Computed values

ωB97X-D3(BJ) run on gaseous Mn(iPr-amd)2⁺, quintet, cation of: bis(N,N'-diisopropylacetamidinato)manganese finished: shortest center-to-ligand Mn-N distance = 1.943 Å, longest center-to-ligand Mn–N distance = 1.966 Å, smallest N–Mn–N bond angle = 68 °, widest N–Mn–N angle = 166 °